Computed values

bare non-crystalline InGaZnO4, surface Ga atom (bonded to 3 O, and to N of the adsorbate; 1.1 Å below the adsorbate-free surface's top heavy atom) beside intact adsorbed SiH(NMe2)3, coverage 0.86 per nm² by r²SCAN+rVV10 (remark: one small patch, and a learned potential made the glass; at best metastable, as a reacted form is lower; a bond of the surface opens) => length of the shortest gallium–oxygen bond 1.78 Å, distance from Ga to its farthest bonded O neighbor 1.97 Å, surface–adsorbate Ga–N bond length 1.94 Å